Simulation summary

| Crystal | Symmetry | Case | Method | Remark | Result |
|---|---|---|---|---|---|
| rutile SnO$_2$ | P4$_2$/mnm, No. 136 | O-site N complexed with an interstitial H atom, q = 0, point group Cs | PBEsol at r²SCAN's lattice | - | length of the defect's H-N bond 1.040 angstrom; H···O distance from the defect H atom to the nearest acceptor it points toward 2.058 angstrom |
| SiBr$_3$* on ScSi(010) (Sc/Si termination, cell with c < a < b) | - | - | r²SCAN+rVV10//rev-vdW-DF2 | the same calculation in rev-vdW-DF2 missed its lab check | formation energy relative to HBr(g), SiH$_4$(g) and H$_2$(g) -5.00 eV |
| missing Si atom close to the Si$_2$N$_2$O/Si(001) heterointerface | - | depth 0.9 Å in Si (interface 1), 2 N + 2 Si coordination | HSE06 | one site in one model; this method missed its lab check | Fermi contact coupling of 29Si at the atom carrying the most spin, charge state -3 -380.9 MHz |
| amorphous indium-gallium oxide (1:5 In:Ga) | - | O atom (bonded to 1 In and 2 Ga; 2.67 Å from the defect) at interstitial H (charge -1; as H on metal; nearest metals In at 1.8 Å, In at 2.0 Å, Ga at 2.8 Å, Ga at 2.8 Å and In at 3.2 Å) | r²SCAN | not checked against measurements; a learned potential made the glass; usually not the lowest form at this charge; includes a lasting rearrangement of the glass; without the cell's charged background, about 0.2 eV higher per unit of positive charge; with the core hole its sign may differ | initial-state O 1s core-level shift (CLS) from the mean O binding energy in the defect-free film 0.12 eV; initial-state O 1s core-level binding energy shift relative to the same atom in the defect-free structure 0.35 eV |
| monoclinic P21/c ZrO$_2$ (001) sandwiched between O-terminated RuO$_2$(100) electrodes under short-circuit conditions | - | 8 cation planes thick, clamped to the polar phase's lattice, twofold axis a along the polar phase's long axis, rutile RuO2 strained to fit the film, abrupt single-domain model | r²SCAN+rVV10 | the same calculation in HSE06 missed its lab check; an electrode reconstructed | n-type Schottky barrier height Φ$_{Bn}$ (mean of the two interfaces) 2.56 eV; hole Schottky barrier φ$_p$ (top and bottom interface average) 1.62 eV |
| monoclinic HfO$_2$ | P2$_1$/c, No. 14 | O-site S complexed with Hf-site Zr, charge -1, spin 1/2, on the O site with 3 Hf at a mean 2.08 Å, about C1 symmetry, nucleus: Hf with 7 O at 2.05 to 2.25 Å, 3.3 Å from the atom with the most spin | PBEsol on HSE06 geometries | - | atomic spin population (Voronoi partitioning) 0.038 electrons |
| clean (110) facet of GaSb | - | etch step *GaBr + HBr(g) → *GaBr-Br + H (on 1 Sb), where Br is shared with Ga (HBr splitting its H-Br bond; once the site has reacted with 1 HBr), simulation box with 1.58 nm² in-plane area | r²SCAN+rVV10 | not checked against measurements; a barrierless path may exist; a higher saddle may lie on the way; the molecule first splits at other atoms; the saddle covers only a later part of the step | reaction barrier relative to the initial structure of the pathway 0.91 eV; energy of the transition state with respect to the infinitely separated reactants -0.25 eV |
| SrTiO$_3$ (perovskite, 8 f.u. cell, 2 Ba in place of Sr, 2 Zr in place of Ti) | - | quasi-random site occupation (one cell), zero-stress geometry | HSE06 on r²SCAN+rVV10 geometries | not checked against measurements | energy measured from the phase-separated perovskites 0.75 SrTiO$_3$ + 0.25 BaZrO$_3$ 123.3 meV per formula unit |
| rutile TiO$_2$ | P4$_2$/mnm, No. 136 | Ti-site Rh, charge +1, spin 1, about Cs symmetry, nucleus: O with 1 Rh at 1.96 Å and 2 Ti at 1.96 to 2.00 Å, 1.96 Å from the atom with the most spin, mean of 4 alike | HSE06 | - | ¹⁷O Fermi contact term -4.51 MHz; axial component of the ¹⁷O hyperfine tensor, (A∥ − A$_{iso}$)/2 -7.93 MHz; ¹⁷O nuclear quadrupole coupling e²Qq/h -5.30 MHz; quadrupole asymmetry parameter 0.20; atomic spin population (Voronoi partitioning) 0.081 electrons; s-orbital spin population in the atom's PAW sphere 0.002 electrons |
| Cu | Fm-3m, No. 225 | (100) cleavage through a layer of substitutional Be on Cu sites, Be areal density 3.92 nm⁻², i.e. 1 per 4 in-plane primitive cells, uncharged cell, interlayer spacing 1.79 Å at the cut | r²SCAN | this method missed its lab check | E$_{seg}$ per Be atom (bulk → relaxed cleavage surface, negative values weaken cohesion) 0.06 eV; relaxed (W$_{sep}$ − W$_{sep}$,pure)/W$_{sep}$,pure 1.1 % |
| Si-H scission by HF (aq., SiH(SiH$_3$)F-H cluster for Si) | - | 3 extra explicit H2O, [etchant] = 1 M, associative pathway | ωB97M-V/SMD//B3LYP-D4 | this method missed its lab check | activation free energy at 25 °C (largest rise from the reactants or any earlier minimum) 58.3 kJ/mol; common logarithm of the transition-state theory (TST) rate per bond per second in 1 molar etchant at 25 °C 2.6; dilute-limit log k at 25 °C (k = second-order Eyring rate constant per bond in M⁻¹ s⁻¹) 2.6 |
| ZrHfO$_4$ | Pc, No. 7 | Zr-site La complexed with Zr-site La, polar orthorhombic phase, Hf and Zr in alternate (001) planes, charge -1, spin 1/2, about C1 symmetry, nucleus: La with 8 O at 2.23 to 2.97 Å, part of the defect, 5.79 Å from the atom with the most spin | DD-PBE0 on HSE06 geometries | this charge is never the stable one | atomic spin population (Voronoi partitioning) 0.000 electrons |
| interstitial H near the interface of HfO2 on GaN(0001) | - | 1.0 Å into the amorphous HfO2 from interface 1, the Ga face, (0001), of GaN against HfO2, bonded to 1 O at charge +1, bonded to 2 Hf at charge -1 | HSE06 | one site in one model; a metastable level; the H stays a proton, with its electrons on the stack's own atoms; not converged with the cell's size; this method missed its lab check; includes rebonding | ΔQ (0/-1) 24.7 amu^½ Å |
| β-Ga$_2$O$_3$ | - | Ga-site Fe complexed with an interstitial Li atom, ground-state configuration in each charge state | HSE06 | the supercell may bias an open shell's anisotropy; not checked against measurements | change in defect formation energy at -1.5% volumetric strain under hydrostatic deformation, charge state +1, Fermi level at the VBM 129 meV; change in defect formation energy at +1.5% volumetric strain under hydrostatic deformation, charge state +1, Fermi level at the VBM -122 meV; formation energy at -2% (001) biaxial strain relative to the unstrained crystal, charge state +1, Fermi level at the valence band maximum 376 meV; formation energy at +2% (001) biaxial strain relative to the unstrained crystal, charge state +1, Fermi level at the valence band maximum -230 meV; formation energy relative to the unstrained crystal at -1% strain under [100] uniaxial stress, charge +1, Fermi energy at the valence band edge 100 meV; formation energy relative to the unstrained crystal at +1% strain under [100] uniaxial stress, charge +1, Fermi energy at the valence band edge -98 meV |
| 4H-SiC | P6$_3$mc, No. 186 | Si-site Sc complexed with a C vacancy, 4H polytype, charge -1, on the C site with 4 Si at 1.88 to 1.90 Å and the Si site with 4 C at 1.88 to 1.89 Å, atom: Si with 3 C at 1.90 to 1.91 Å, 1.9 Å from the defect | HSE06 ΔSCF on r²SCAN geometries | such values missed their lab check; the ground state's spin is unsure; the frozen core may make Si's shifts 10 to 20% too large | ΔE$_B$(Si 2p) relative to the same site in the perfect lattice -1.50 eV; Si 2p XPS chemical shift vs. the mean of all silicon sites in the defect-free crystal -1.48 eV |
| zinc blende Zn0.67Mg0.33O with Ca on 4.17% of the cation sites | - | stress-free, one quasi-random Zn30Mg16Ca2O48 cell | r²SCAN | not checked against measurements | lattice parameter a 4.578 angstrom |
| normal Si-O bond in the near-interface region of the Si$_4$O$_5$N$_2$/Si(001) stack | - | 1.4 Å into the amorphous Si4O5N2 from interface 1, total charge 0, reaction: among the atoms of Si-O + H2, a step that breaks H-H and forms Si-H and O-H | RPBE | one path at one site in one model; a more direct path may be much lower; not checked against measurements | forward reaction barrier 2.85 eV |
| adsorbate-free RuAl(110) | - | ordered monolayer of the carboxylic acid C19H38O2 (R-COOH → RCOO* + ½ H2, R = octadecyl), 3.99 × 10¹⁴ molecules/cm², 1 per cell | rev-vdW-DF2 | this kind of calculation missed its lab check; r2SCAN+rVV10's magnetism here may be an artefact; such changes were mostly too negative | WF shift vs. uncoated substrate -1.44 eV |
| Si | - | substitutional Bi impurity complexed with the vacancy, charge -1, spin 1, about C3v symmetry, nucleus: Bi with 3 Si at 2.71 Å, part of the defect, 3.27 Å from the atom with the most spin | HSE06 | rough, as it's sensitive to the k-mesh; the isotropic part lacks core polarization | ²⁰⁹Bi hyperfine coupling, principal component smallest in absolute value 3.66 MHz; intermediate-magnitude principal value of the ²⁰⁹Bi hyperfine tensor -15.9 MHz; largest-magnitude principal value of the ²⁰⁹Bi hyperfine tensor -15.9 MHz |
| Si(CH$_3$)$_2$* on Pt(111) | - | - | rev-vdW-DF2 | - | adsorbate net charge from Bader charge analysis 1.09 e; Δφ on adsorption at 1.29 nm² per adsorbate -0.66 eV; largest harmonic frequency of the adsorbed species 3001 1/cm |
| β-Ga$_2$O$_3$ (C2/m) with 4.17% P occupancy of the Ga sublattice (N_P = 1.6×10²¹ cm⁻³) | - | periodically repeated neutral dopants, site with 4 O neighbors and point symmetry m, r2SCAN lattice constants of the pristine host, no SOC | LAK on r²SCAN geometries | not checked against measurements; another form is close in energy, and other methods may prefer it | computed doped-supercell band gap (filled to empty bands, sampled k-points) 1.137 eV |
| GaN | - | Ga-site Si complexed with a Ga vacancy, N↑ − N↓ equivalent to 1 μB at q = +1 and 2 μB at q = 0 | r²SCAN | the spin is unsure; may be a broken-symmetry spin state; from an extrapolated curve; such barriers missed their lab check, and real ones can be far lower | classical hole trapping barrier from configuration-coordinate potential energy curves, defect charge 0 before capture 0.00 eV |
| gas-phase dissociative electron attachment e⁻ + WO2Et2 → W(O)Et2⁻ (rearranged) + O | - | - | CCSD(T)//ωB97X-D3(BJ) | not checked against measurements | thermodynamic threshold (T = 0 K) 5.40 eV |
| chemisorbed atomic H layer on the Mo(100) surface | - | H areal density 10.1 atoms nm⁻² | RPBE on rescaled rev-vdW-DF2 geometries | the same calculation in rev-vdW-DF2 missed its lab check on pure metals | mean adsorption energy of H per atom, gas-phase ½ H$_2$ reference, negative if exothermic -0.47 eV |